DFT-LDA predicts that a 2D sheet of tetragonal Hf2NbTe2 (I4/mmm) (2 layers) has an electron work function of 4.10 eV.

DFT (r2SCAN) predicts that tetragonal Cs3Au2I (P4/mmm) has an a-axis length of 4.413 angstrom and a length of lattice vector c of 13.13 angstrom.

DFT (r2SCAN) gives hexagonal Ba2Pt3Zn6 (10-10) (P-62m) (20.3 Å film) an electron work function of 2.77 eV.

r²SCAN+SOC gives tetragonal TiMo2Ga2 (P4/mbm) a density of electronic states g(E) within roughly 0.2 eV on either side of the Fermi level of 0.345 states/eV per atom.